Calculated properties

- Mo2RuB2 (space group Pnnm, orthorhombic): r2SCAN, from the Fermi surface average plasma frequency 3.55 eV
- ZrAuGa (space group P-6m2, hexagonal): r2SCAN, from the Fermi surface average plasma frequency 2.27 eV
- LiHfS2 (space group R3m, rhombohedral): r2SCAN+rVV10, from the Fermi surface average plasma frequency 4.31 eV
- rock-salt ScS (space group Fm-3m): r2SCAN, from the Fermi surface average plasma frequency 6.71 eV
- Ni3Hg2S2 (space group R-3m, rhombohedral): r2SCAN, from the Fermi surface average plasma frequency 3.57 eV
- Ca5B3N6 (space group Im-3m, cubic): r2SCAN+rVV10, from the Fermi surface average plasma frequency 1.95 eV
- Ca2Pd3Al (space group R-3m): r2SCAN, from the Fermi surface average plasma frequency 4.44 eV
- ScGe (space group Cmcm, orthorhombic): r2SCAN, from the Fermi surface average plasma frequency 4.01 eV
- β-Ti3Au: r2SCAN, from the Fermi surface average plasma frequency 2.56 eV
- CuNbTe2 (space group P21/m, monoclinic): r2SCAN, from the Fermi surface average plasma frequency 2.01 eV
- AuNb2Se6 (space group C2/m, monoclinic): r2SCAN+rVV10, from the Fermi surface average plasma frequency 2.18 eV
- KBa2Bi2O7 (space group I4mm, tetragonal): r2SCAN+rVV10, from the Fermi surface average plasma frequency 2.60 eV
- Ti4Rh3 (space group R-3, rhombohedral): r2SCAN, from the Fermi surface average plasma frequency 2.88 eV
- B2 RhAl: r2SCAN, from the Fermi surface average plasma frequency 5.06 eV
- Sr3Zn4Al2 (space group C2/m): r2SCAN, from the Fermi surface average plasma frequency 3.29 eV
- CuAu-I-type MnPd: r2SCAN, from the Fermi surface average plasma frequency 2.79 eV
- FeB-type YCu (space group Pnma): r2SCAN+rVV10, from the Fermi surface average plasma frequency 3.07 eV
- SrAl2H2 (space group P-3m1, trigonal): r2SCAN, from the Fermi surface average plasma frequency 1.38 eV
- ordered Ag2Te0.5Se2.5 (space group I4/m, tetragonal): r2SCAN, from the Fermi surface average plasma frequency 3.98 eV
- 1T-SiTe2 (space group P-3m1): r2SCAN+D4, from the Fermi surface average plasma frequency 3.37 eV
- TlPb4Se5 (space group I4/mmm, tetragonal): r2SCAN, from the Fermi surface average plasma frequency 2.40 eV
- TiS (space group P-6m2): r2SCAN, from the Fermi surface average plasma frequency 1.32 eV
- HoPtGa (space group Pnma, orthorhombic): r2SCAN, from the Fermi surface average plasma frequency 4.17 eV
- ScPdGa (space group Pnma, orthorhombic): r2SCAN, from the Fermi surface average plasma frequency 4.58 eV